Computed values

La2Ni2O5(011) surface (space group C2/c, monoclinic), outermost layer O, subsurface 2 O
functional: r²SCAN+U
γ_surf: 1.13 J/m²

TixZr1−xS2 (x = 0.256) (space group P-3m1, trigonal), random solid solution
functional: r²SCAN+rVV10
heat of formation: -1.71 eV/atom

h-boron nitride (space group P63/mmc, hexagonal), Mg atom occupying a B lattice site next to a vacancy on the B sublattice
functional: DFT-r2SCAN
remark: Mg_B–v_B(+1) can rearrange into a lower defect; Mg_B–v_B(0) can rearrange into a lower defect; Mg_B–v_B(0) has rearranged away from the named sites; Mg_B–v_B can rearrange into a lower defect
donor level (0/+1) above E_v: -0.61 eV

LiPrO2 (space group P21/c), Mg on Pr's site
functional: r²SCAN with HSE06 band edges
remark: 4f levels left out
acceptor level (-1/0) above E_v: 0.83 eV
acceptor level (-1/0) below E_c: 4.13 eV

orthorhombic perovskite sodium magnesium trifluoride(100) surface, outermost layer 2 F, subsurface Na, from the bulk band edges
functional: DFT-r2SCAN
electron affinity (EA): 1.34 eV

SrSb2F12 (space group P-1, triclinic), native F interstitial, in the growth that favours it most
functional: r²SCAN+rVV10 with HSE06 band edges
formation energy in the +1 charge state with the Fermi level at the valence band maximum: 0.66 eV
formation energy in the 0 charge state with the Fermi level at the valence band maximum: 1.59 eV
formation energy in the -1 charge state with the Fermi level at the valence band maximum: 5.67 eV

Ba2MnTaO6(101) surface (space group I4/mmm, tetragonal), outermost layer half a plane of Mn, subsurface BaO2
functional: r²SCAN+U
site-projected magnetic moment of the outermost Mn atoms: 2.96 μB

orthorhombic molybdenum hemicarbide, Mo vacancy migration, path: the easiest that leads in all three directions
functional: r²SCAN on a learned potential's paths
migration energy for three-dimensional diffusion: 2.61 eV

As2Se2S (space group C2/m, monoclinic), F atom occupying a Se lattice site, site 4i at 0.48 0 0.72, in the growth that favours it most
functional: r²SCAN+rVV10 with HSE06 band edges
formation energy in the +1 charge state with the Fermi level at the valence band maximum: 0.22 eV
formation energy in the 0 charge state with the Fermi level at the valence band maximum: 1.02 eV
formation energy in the -1 charge state with the Fermi level at the valence band maximum: 1.44 eV

Y2ScIrGa3Ge2(001) surface (space group Amm2, orthorhombic), outermost layer 2 Ge, subsurface Sc and, on the other side, outermost layer Ir, subsurface 2 Ga
functional: DFT-r2SCAN
avg. surface energy γ_s: 1.24 J/m²
average tensile surface stress (τ_11 + τ_22)/2: 1.8 N/m

Ba3SrSb2O9 (space group P-1, triclinic), Sr-on-Ba antisite defect, site 2i at 0.01 1.0 0.25, in the growth that favours it most
functional: r²SCAN with HSE06 band edges
midgap formation energy: 0.04 eV

Ga3AlN4 (space group P-43m), Ho on Ga's site, in the growth that favours it most
functional: r²SCAN with HSE06 band edges
formation energy in the +1 charge state with the Fermi level at the valence band maximum: 1.76 eV
formation energy in the 0 charge state with the Fermi level at the valence band maximum: 1.92 eV

Sb1.75Bi0.25Se3 (space group Pnma), random alloy
functional: DFT-HSE06
calculated E_g (with SOC): 1.26 eV
calculated E_g bowing factor: 0.13 eV
bowing parameter b (with SOC): 0.51 eV

trivanadium tetrasulfide(10-10) surface (space group P63/m, hexagonal), outermost layer V, subsurface S and, on the other side, outermost layer S, subsurface S and VS
functional: DFT-r2SCAN
avg. surface energy γ_s: 0.76 J/m²
average tensile surface stress (τ_11 + τ_22)/2: 0.5 N/m

MnIr4 (space group I4/m), (101) surface, ending in half a plane of Mn over Ir
functional: DFT-r2SCAN
shift of the outer Mn atoms toward the vacuum, relative to the slab midplane: -0.08 Å

NaBa3TaO6 (space group R-3c), K on Ba's site
functional: r²SCAN with HSE06 band edges
unpaired electron count at charge +1: 0.00
unpaired electron count at charge 0: 1
unpaired electron count at charge -1: 0.00

alpha-SnO (space group P4/nmm), N on O's site next to Y on Sn's site
functional: DFT-HSE06
remark: N_O–Y_Sn(0) has rearranged away from the named sites
complex binding energy for (N(O)-Y(Sn))⁰ from N(O)⁻¹ + Y(Sn)⁺¹ (positive means attraction): 0.12 eV

Sn2O3 (space group R-3), O vacancy, in the growth that favours it most
functional: r²SCAN+rVV10 with HSE06 band edges
formation energy in the +2 charge state with the Fermi level at the valence band maximum: 0.75 eV
formation energy in the +1 charge state with the Fermi level at the valence band maximum: 1.08 eV
formation energy in the 0 charge state with the Fermi level at the valence band maximum: 1.49 eV
formation energy in the -1 charge state with the Fermi level at the valence band maximum: 3.71 eV
formation energy in the -2 charge state with the Fermi level at the valence band maximum: 6.24 eV
formation energy in the -3 charge state with the Fermi level at the valence band maximum: 9.56 eV

molybdenum dinitride (space group P63/mmc, hexagonal), vacancy on the N sublattice
functional: r²SCAN with HSE06 band edges
luminescence band width at room temperature for capture of an electron by the defect with charge 0: 0.18 eV

Er2ReB6(041) surface (space group Pbam, orthorhombic), outermost layer B, subsurface 2 B
functional: DFT-r2SCAN
workfunction: 3.88 eV

Sr2Fe2OSe2F2(103) surface (space group I4/mmm, tetragonal), outermost layer FeO, subsurface Se, from the bulk band edges
functional: DFT-r2SCAN
electron affinity (EA): 3.61 eV

KNbS2(0001) surface (space group P63/mmc, hexagonal), outermost layer half a plane of K, subsurface S, from the bulk band edges
functional: DFT-r2SCAN
electron affinity (EA): 0.96 eV

zinc tungsten oxide (space group P2/c, monoclinic), Nb atom occupying a W lattice site
functional: r²SCAN with HSE06 band edges
remark: further charges may be stable
zero-phonon line (ZPL) for electron capture at q = 0: 3.53 eV
Franck–Condon shift for electron capture at charge 0: 1.05 eV
average vibrational quantum for electron capture by a centre of charge 0: 51 meV
Huang–Rhys factor S (lower bound, electron capture, q = 0): 20.4
classical ΔE_b for nonradiative electron capture at charge 0: 1.47 eV
PL peak position for radiative electron capture by the 0 charge state: 2.48 eV

Ba3ZnPtO6 (space group R-3c, rhombohedral), Zn-on-Ba antisite defect, in the growth that favours it most
functional: r²SCAN with HSE06 band edges
remark: further charges may be stable
midgap formation energy: 1.71 eV

orthorhombic lanthanum indium oxide(100) surface, outermost layer 2 O, subsurface LaO
functional: DFT-r2SCAN
calculated E_gap at the surface: 2.76 eV

Nb7B4C4 (space group Immm, orthorhombic), neutral vacancy on the B sublattice, site 4i at 0 0 0.47, B-rich
functional: DFT-r2SCAN
formation energy without structural relaxation: 2.10 eV
change in net magnetic moment: 0.0 μB

C13H14Cl2N2Zn(100) surface (space group P21/m, monoclinic), outermost layer Cl (out of C2Cl), subsurface Cl, ZnH2, 2 H, C2H2, N2H2, 2 C (out of C2Cl) and 2 H, from the bulk band edges
functional: r²SCAN+rVV10
electron affinity (EA): 4.00 eV

Sr5In2P6(100) surface (space group Pbam, orthorhombic), outermost layer Sr, subsurface P and P, from the bulk band edges
functional: r²SCAN+rVV10
ionization potential (IP): 3.72 eV

Zn2VPO7 (space group C2/m, monoclinic), random solid solution
functional: DFT-r2SCAN
heat of formation: -2.21 eV/atom

Y3Ni6Ga2 (space group Im-3m), (211) surface, ending in half a plane of Ga over Y
functional: DFT-r2SCAN
isotropic surface stress f (tensile positive): 0.9 N/m

IGZO (space group R3m, rhombohedral), Ir atom occupying a Zn lattice site
functional: DFT-HSE06
remark: further charges may be stable
FWHM at room temperature of the luminescence from hole capture by a centre of charge +1: 0.66 eV

TiTa5C3(10-1) surface (space group C2/m, monoclinic), outermost layer TiTa2, subsurface Ta6C6
functional: DFT-r2SCAN
isotropic surface stress f (tensile positive): 2.0 N/m